## α-Si3N4 in P31c, Ga on Si's site, on the 6c site with 4 N neighbours at a mean 1.73 Å, in the growth that favours it most, with chemical potentials relative to the elements of -0.27 eV for Ga and -1.6 eV for Si
r2SCAN with HSE06 band edges results
remark: the defect may not keep this charge in a larger cell; not checked against measurements
formation energy with Fermi level at valence band top (charge +1): 2.81 eV

## gas-phase reaction PH2(tBu) + HF → PH(tBu)F + H2
transition-state theory on PBE0-D3(BJ) results
remark: not checked against measurements; the barrier from the reactants' complex may be much higher
log10 of the rate per molecule in s⁻¹ under 100 Pa of the co-reactant (200 °C): -22.5
log10 of the rate per molecule in s⁻¹ under 100 Pa of the co-reactant (300 °C): -18.0
log10 of the rate per molecule in s⁻¹ under 100 Pa of the co-reactant (400 °C): -14.9

## single-layer NbOI2 sheet with the NbOI2-type lattice, uniform polarization reversal at fixed lattice
HSE06 on r2SCAN+rVV10 geometries results
remark: not checked against measurements; not at this method's own saddle
switching barrier: 30.29 meV per 8-atom cell

## gas-phase dissociative electron attachment e⁻ + InMe3(NH3) → InMe3⁻ + NH3
CCSD(T)//ωB97X-D3(BJ) results
remark: not checked against measurements
thermochemical threshold energy at 0 K: 0.37 eV

## N_O defect in a-In-Ga-Zn-O with a cation ratio of In:Ga:Zn = 5:1:3, O site originally coordinated by Zn (1.99 Å) and two In (2.05 and 2.09 Å)
r²SCAN results
remark: a learned potential made the glass; not checked against measurements, and a related check on crystals missed; a single hole may be bound too weakly; one site in one model; in a larger cell the conduction band may take its electrons
effective correlation energy U: 1.35 eV

## wz-Zn0.67Mg0.33O with La and compensating vacancies on 8.33% and 4.17% of the cation lattice sites, respectively, cell and ions relaxed to zero stress, single Zn26Mg16La4O48 SQS cell
HSE06 results
remark: not checked against measurements
electromechanical coupling kt²: 8.9 %

## the gas-phase dissociative ionization e⁻ + Zr(vinyl)Cl3 → Zr(vinyl)Cl2 + Cl⁺ + 2 e⁻
B2GP-PLYP-D3(BJ)//ωB97X-D3(BJ) results
remark: not checked against measurements
thermochemical threshold energy at 0 K: 17.85 eV

## an isolated pair of neutral Zn and Zr atoms, lowest electronic state found, head-on collision, by centre-of-mass energy
scalar-relativistic ωB97M-V results
remark: not checked against measurements
distance of closest approach (at 1 eV): 2.204 Å
distance of closest approach (at 3 eV): 1.962 Å
distance of closest approach (at 10 eV): 1.647 Å
distance of closest approach (at 30 eV): 1.353 Å
distance of closest approach (at 100 eV): 1.059 Å
distance of closest approach (at 300 eV): 0.820 Å

## gas-phase dipolar dissociation e⁻ + TiCl4(PH3) → TiCl4⁻ + PH3⁺ + e⁻
ωB97M-V//ωB97X-D3(BJ) results
remark: not checked against measurements
thermochemical threshold energy at 0 K: 6.86 eV

## reaction Al(CH3CH(CH2)CH3)2* + Ti(N(CH3)2)2Cl2* → Al(CH3CH(CH2)CH3)2Cl* + Ti(N(CH3)2)2Cl* on Al-terminated γ-TiAl(110)
r2SCAN+rVV10//rev-vdW-DF2 results
remark: this method puts whole depositions too far uphill; the slab's lower magnetic state isn't used
reaction energy (each species adsorbed separately): 0.09 eV

## pristine (0001) facet of Co, ordered monolayer of the carboxylic acid C12H24O2 (R-COOH → RCOO* + ½ H2, R = undecyl), 3.81 molecules/nm², 1 per cell
rev-vdW-DF2 results
remark: not checked against measurements
reaction energy per molecule (from the uncoated surface and the gas, negative if favourable): -1.87 eV
reaction energy per area (from the uncoated surface and the gas, negative if favourable): -7.1 eV/nm²
work function of the uncoated surface: 5.22 eV

## SiO2(101) surface (α-cristobalite) bearing 4.9 OH/nm² as single silanols, reaction O-GaMe2* + NH3 → O-GaMe(NH2)* + CH4 (co-reactant's ligand exchange; following O-H* + GaMe3 → O-GaMe2* + CH4; the grafted Ga is bonded to one O and one OH of the surface), surface supercell of 1.63 nm²
transition-state theory on ωB97M-V//r2SCAN+rVV10 results
remark: r2SCAN+rVV10 missed its lab check on barriers
log10 of the rate of crossing the barrier in s⁻¹ (from the gas at 1 Torr, per free site, 200 °C): -3.8
log10 of the rate of crossing the barrier in s⁻¹ (from the gas at 1 Torr, per free site, 300 °C): -2.9
log10 of the rate of crossing the barrier in s⁻¹ (from the gas at 1 Torr, per free site, 400 °C): -2.2
log10 of the rate constant of crossing the barrier in s⁻¹ (from the adsorbed state, 100 °C): -7.3
log10 of the rate constant of crossing the barrier in s⁻¹ (from the adsorbed state, 200 °C): -3.4
log10 of the rate constant of crossing the barrier in s⁻¹ (from the adsorbed state, 300 °C): -0.9

## a-InGaZnO4 model prepared by cooling at 270 K/ps, nearest metal to an H on metal at an O vacancy holding two H (charge +2)
r2SCAN ΔSCF results
remark: not checked against measurements; a learned potential made the glass; without the cell's charged background, about 0.2 eV higher per unit of positive charge; some sites include a lasting rearrangement of the glass
core-level Ga 2p binding-energy shift (relative to its element's mean in the defect-free film, mean over 5 sites where that is Ga): 0.41 eV
core-level Ga 2p binding-energy shift (relative to its element's mean in the defect-free film, lowest of 5 sites where that is Ga): 0.21 eV
core-level Ga 2p binding-energy shift (relative to its element's mean in the defect-free film, highest of 5 sites where that is Ga): 0.58 eV

## an isolated pair of neutral Cr and Mo atoms, lowest electronic state found, relative to the separate atoms
scalar-relativistic MP2 results
remark: not checked against measurements; far from CCSD(T), as second order isn't enough
interaction energy (1.8 Å apart): 0.504 eV

## pristine (111) facet of Pt, ordered monolayer of the thiol C6H6S (R-SH → RS* + ½ H2, R = phenyl), 3.75 molecules/nm², 1 per cell
optB88-vdW on rev-vdW-DF2 geometries results
remark: not checked against measurements
reaction energy per molecule (from the uncoated surface and the gas, negative if favourable): -1.83 eV

## W/InSe monolayer with one upper-face Se monovacancy (one W atom, no substrate)
r2SCAN+rVV10 results
remark: this method missed its lab check; may not be converged; the highest hop lies on one face, not in the crossing
energy relative to the free atom (at the transition state for passing through): -1.71 eV
energy relative to bulk W (at the transition state for passing through): 6.65 eV
energy relative to an adatom on the pristine sheet (at the transition state for passing through): -0.50 eV